First-principles data

- TaTiRu3Co3 (#99): MACE-MPA-0 (machine-learned potential) heat of formation -0.20 eV atom⁻¹
- B3P2As (#119): r2SCAN+D3(BJ) V/N 12.2 Å3/atom